Calculated properties

hexagonal diamond (carbon) by GW (G₀W₀@PBEsol) => theoretical energy gap 4.5 eV; vs measured: C (diamond, Fd-3m): band gap 5.6 eV (300 K)
Li2CaSi [Pm-3m] by DFT-PBE => heat of formation -0.1 eV per atom